r²SCAN+rVV10 predicts that one Cr atom adsorbed on free-standing monolayer h-BN perforated by a six-atom (one-ring) hole (remark: not checked against measurements; the atom falls into the opening, which then holds it; leaving the opening costs more) has a trans-sheet penetration energy barrier measured from the as-landed position of 0.00 eV.

HSE06+rVV10 on r²SCAN+rVV10 geometries gives one Cu atom on free-standing graphene with a single C vacancy (remark: not checked against measurements; leaving the opening costs more) a trans-sheet penetration energy barrier measured from the as-landed position of 1.07 eV.

RPBE-D3(0) on r²SCAN+rVV10 geometries gives an isolated B atom on suspended monolayer h-BN with one N monovacancy (the relaxed defect's two sides differ, and one is called the upper) (remark: r2SCAN+rVV10 missed the one such barrier measured; only between two bound sites, not for getting free; leaving the opening costs more; changing places with one of the sheet's atoms may be far easier; partly strain, at r2SCAN+rVV10's lattice constant) a barrier to pass through the sheet from where it lands (from above) of 0.43 eV and a barrier to pass through the sheet from where it lands (from below) of 0.43 eV.

r²SCAN+rVV10 gives a single Cr adatom on free-standing pristine graphene under 4% biaxial tensile strain (remark: not checked against measurements; assumes that the spin changes freely) a trans-sheet penetration energy barrier measured from the as-landed position of 6.15 eV.

RPBE on r²SCAN+rVV10 geometries gives one V atom on free-standing graphene with a single C vacancy (remark: not checked against measurements; leaving the opening costs more) a trans-sheet penetration energy barrier measured from the as-landed position of 3.14 eV.

RPBE on r²SCAN+rVV10 geometries predicts that one Y atom on free-standing pristine monolayer 1H-MoTe2 (remark: not checked against measurements; a trap on the path costs more to leave; assumes that the spin changes freely) has a trans-sheet penetration energy barrier measured from the as-landed position of 1.19 eV.

HSE06+rVV10 on r²SCAN+rVV10 geometries gives single Mn atom on free-standing ML 1H-MoTe2 with one empty Te column (remark: not checked against measurements; a trap on the path costs more to leave; assumes that the spin changes freely; leaving the opening costs more) a trans-sheet penetration energy barrier measured from the as-landed position of 0.88 eV.

RPBE on r²SCAN+rVV10 geometries gives single V atom on freestanding 1T-HfSe2 monolayer with two Se vacancies at nearest sites on opposite faces (remark: not checked against measurements; the top is a crossing of two electronic states; the empty opening is metastable; assumes that the spin changes freely) a trans-sheet penetration energy barrier measured from the as-landed position of 0.92 eV and a penetration barrier through the sheet from the most stable site of 1.04 eV.

HSE06+rVV10 on r²SCAN+rVV10 geometries predicts that one W adatom on free-standing monolayer 1H-MoS2 with a 21.8° pentagon/heptagon tilt grain boundary (Mo-Mo bonded) (remark: not checked against measurements; a trap on the path costs more to leave; leaving the opening costs more) has a trans-sheet penetration energy barrier measured from the as-landed position of 0.39 eV.

rev-vdW-DF2 on r²SCAN+rVV10 geometries gives single iridium adatom on suspended monolayer HfS2 (1T polytype) without defects (remark: not checked against measurements; may not be converged) a trans-sheet penetration energy barrier measured from the as-landed position of 1.95 eV.

HSE06+rVV10 on r²SCAN+rVV10 geometries gives one Li atom on free-standing monolayer h-BN with a single B vacancy whose 3 rim atoms are replaced by O (remark: not checked against measurements) a trans-sheet penetration energy barrier measured from the as-landed position of 0.83 eV.

rev-vdW-DF2 on r²SCAN+rVV10 geometries predicts that single V atom on suspended h-BN monolayer with a tetravacancy centred on one N whose 6 edge atoms are substituted by O (remark: not checked against measurements; assumes that the spin changes freely; this method shows no barrier at that structure) has a trans-sheet penetration energy barrier measured from the as-landed position of -0.03 eV.

HSE06+rVV10 on r²SCAN+rVV10 geometries predicts that single Ag atom on free-standing ML 1H-WS2 with one empty S column (remark: not checked against measurements) has a trans-sheet penetration energy barrier measured from the as-landed position of 5.00 eV.

rev-vdW-DF2 on r²SCAN+rVV10 geometries predicts that one Zn atom on free-standing pristine monolayer GaS (remark: not checked against measurements) has a trans-sheet penetration energy barrier measured from the as-landed position of 2.27 eV.

r²SCAN+rVV10 predicts that one Pt atom on free-standing monolayer 1T-HfSe2 with one Se vacancy in the upper face (remark: not checked against measurements; leaving the opening costs more) has an activation energy for passing through the sheet from above, starting from the landing site of 2.11 eV and a penetration barrier from below, relative to the landing site of 0.44 eV.

rev-vdW-DF2 on r²SCAN+rVV10 geometries gives one Nb atom on free-standing monolayer 1T-ZrS2 with one S vacancy in the upper face (remark: not checked against measurements) an activation energy for passing through the sheet from above, starting from the landing site of 1.17 eV and a penetration barrier from below, relative to the landing site of 1.98 eV.

rev-vdW-DF2 gives Ga single atom on defective free-standing 1H-TaS2 monolayer with one missing Ta atom (remark: not checked against measurements; a trap on the path costs more to leave) a trans-sheet penetration energy barrier measured from the as-landed position of 0.08 eV.

rev-vdW-DF2 on r²SCAN+rVV10 geometries predicts that one S atom on free-standing pristine hexagonal bilayer SiO2 (remark: r2SCAN+rVV10 missed the one such barrier measured; the atom probably desorbs more easily than it passes; partly strain, at r2SCAN+rVV10's lattice constant) has an energy barrier from its landing spot through the sheet to the opposite side of 0.55 eV and a barrier to pass through the sheet from its deepest site of 0.67 eV.

HSE06+rVV10 on r²SCAN+rVV10 geometries predicts that Li single atom on pristine 1H-phase WSe2 monolayer, free-standing (remark: not checked against measurements) has a trans-sheet penetration energy barrier measured from the as-landed position of 2.79 eV.

r²SCAN+rVV10 predicts that Bi on free-standing divacancy graphene (remark: not checked against measurements; leaving the opening costs more) has a trans-sheet penetration energy barrier measured from the as-landed position of 2.52 eV.

rev-vdW-DF2 on r²SCAN+rVV10 geometries gives single potassium atom on free-standing graphene with a divacancy whose 4 rim atoms alternate N, O, N, ... (remark: not checked against measurements; the top is a crossing of two electronic states) a trans-sheet penetration energy barrier measured from the as-landed position of 3.89 eV.

RPBE on r²SCAN+rVV10 geometries gives one Co atom on free-standing monolayer 1H-WS2 with a vacancy of one W and three of its S neighbours (cut from the upper face) (remark: not checked against measurements; leaving the opening costs more; this method shows no barrier at that structure) an activation energy for passing through the sheet from above, starting from the landing site of -0.02 eV and a penetration barrier from below, relative to the landing site of -0.05 eV.

rev-vdW-DF2 on r²SCAN+rVV10 geometries predicts that single Rh atom on freestanding 1T-TiS2 monolayer with one S vacancy in the top S layer (remark: not checked against measurements; a trap on the path costs more to leave) has an activation energy for passing through the sheet from above, starting from the landing site of 0.72 eV and a penetration barrier from below, relative to the landing site of 1.35 eV.

RPBE on r²SCAN+rVV10 geometries gives single K adatom on a free-standing h-BN monolayer containing a divacancy (remark: not checked against measurements) a trans-sheet penetration energy barrier measured from the as-landed position of 4.78 eV.